DFT results

| Compound | Space group | Case | Method | Remark | Result |
|---|---|---|---|---|---|
| RhGaO4 | I41md, tetragonal | (110) surface, film 11.2 angstroms in thickness | DFT (LDA) | - | mean density of states in a window of roughly ±0.2 eV centred on E_F 0.607 states/eV per atom |
| Ti7Rh | Immm, orthorhombic | (100) surface, film 7.7 angstroms in thickness | BEEF-vdW | - | mean density of states in a window of roughly ±0.2 eV centred on E_F 1.506 states/eV per atom |
| Ba4TeI4 | C2/m, monoclinic | (010) surface, film 9.7 angstroms in thickness | DFT-PBEsol | - | mean density of states in a window of roughly ±0.2 eV centred on E_F 0.636 states/eV per atom |
| Mg4AgGa5 | P4/mmm, tetragonal | (101) surface, film 8.9 angstroms in thickness | DFT-PBEsol | - | mean density of states in a window of roughly ±0.2 eV centred on E_F 0.452 states/eV per atom |
| Y2Ni6B | - | (111) film, about 9 Å thick (on the ordered crystal's own axes), with La for the outermost Y | hybrid DFT (HSE06) | - | mean density of states in a window of roughly ±0.2 eV centred on E_F 0.422 states/eV per atom |
| Ti3VC2N2 | C2/m, monoclinic | (010) surface, film 6.0 angstroms in thickness | DFT-PBEsol | doubtful: the average over energy may be far from the value at the Fermi level itself, and can even change the other way | mean density of states in a window of roughly ±0.2 eV centred on E_F 0.468 states/eV per atom |
| Co3Ga2Al2 | R-3m, rhombohedral | (10-11) surface, film 10.2 angstroms in thickness | DFT-PBEsol | - | mean density of states in a window of roughly ±0.2 eV centred on E_F 0.628 states/eV per atom; degree of spin polarisation around E_F -7.60 %; largest atomic spin magnetic moment 0.887 μ_B |
| Ba2In3Bi2 | - | thin film exposing the (100) face, film thickness ~12 Å, plane indexed on the ordered lattice, Sb replacing the outermost Bi atoms | BEEF-vdW | - | mean density of states in a window of roughly ±0.2 eV centred on E_F 0.491 states/eV per atom |